Al4CO4 in Cmc21 was studied in DFT-HSE06, where its computed energy gap equals 5.18 eV.
Within derived from Eliashberg theory (on r2SCAN's linear response, with PBEsol's spin-orbit correction), tetragonal TaNb4C4 in I4/m, tetragonal is found to have a clean-limit depairing current density of 30 MA/cm².
Within phonons at Γ and the response to a field (r2SCAN+rVV10), KAlSb4 in Pnma is found to have a low-frequency dielectric constant used as input to AMSET of 13.0 and a ħω_po of 17 meV.
Within DFT-r2SCAN, tetragonal MnCoGa2 in P4/mmm, tetragonal is found to have a ΔEf of -0.18 eV per atom.